CF4 on the Ru(0001) surface covered by one monolayer of H occupying fcc threefold hollows, coverage 0.99 per nm², intact | r2SCAN+rVV10 | minimum nonbonded F(ads)···Ru(surf) distance 3.64 Å | largest change in C–F bond distance upon adsorption -0.001 Å